Simulation summary

In the lab, SnSe (Pnma) shows a transverse speed of sound of 1250 m/s, or 1.25 km/s (ultrasonic pulse echo). In the lab, SnSe (phase not stated) shows a Debye temperature of 210 K (80 K). In the lab, SnSe (α, Pnma) shows a longitudinal speed of sound of 2717 m/s.
Q: What does GGA-PBE give for NaCl-type SnSe?
A: The v_L (polycrystal) is 3.838 km s⁻¹, the isotropic aggregate V_S is 2.211 km s⁻¹ and the elastic Debye temperature θ_D is 241.2 K.

Q: What does GGA-PBE give for MnNiSeTe (P3m1)?
A: The magnetic moment is 0.80 Bohr magnetons per atom.